DFT results

[r2SCAN] Si23Sn (space group P3m1, trigonal): density = 2.56 g/cm³, energy above competing phases = 28 meV/atom, cohesive energy = 4.58 eV/atom
[r²SCAN+rVV10] B4Li3N4 (space group Immm, orthorhombic): magnetic moment = 0.00 μB per atom
[r2SCAN] Li7N16Ta11 (space group P2/m, monoclinic): shear modulus = 157 GPa, Young's modulus = 377 GPa
[G0W0 with spin-orbit coupling] Ga3AsSe3 (space group Cm): calculated band gap = 1.62 eV; vs experiment: Ga2.25As0.75Se2.25 (alloy, sphalerite, F-43m): band gap = 1.7 eV (conductivity and Hall vs temperature)
[r2SCAN] CdO3Sn (space group R3c, rhombohedral), (11-20) facet: surface energy = 1.34 J/m²
[r2SCAN] C2Cr2Fe (space group Cmcm, orthorhombic): magnetic moment = 0.00 μB per atom
[r²SCAN+rVV10] Ba2FInSb2 (space group P42/mcm, tetragonal): volume = 32.5 Å³ per atom
[r2SCAN] Cu4SiTe4 (space group Pnma, orthorhombic): calculated band gap = 0.28 eV
[r2SCAN] La3Pd2 (space group C2/m, monoclinic): calculated band gap = 0.00 eV
[r²SCAN+D4] AlS (space group P63/mmc, hexagonal): formation energy = -1.01 eV per atom
[r2SCAN] C14 Ir2Mg, (20-23) facet: surface energy = 2.00 J/m²
[r²SCAN+rVV10] BeCrO4 (space group P3121, trigonal): bulk modulus = 29 GPa
[r²SCANh] N48OsW23 (space group C222, orthorhombic): density = 5.72 g/cm³, energy above competing phases = 233 meV/atom
[r²SCAN+rVV10] CeThO4 (space group P-3m1): density = 8.70 g/cm³
[r2SCAN] Au3Hf4Na5O12 (space group P-62m, hexagonal): density = 8.25 g/cm³, energy above competing phases = 50 meV/atom, cohesive energy = 5.61 eV/atom
[r2SCAN] Ba2O9Sr3 (space group C2/m, monoclinic): calculated band gap = 3.13 eV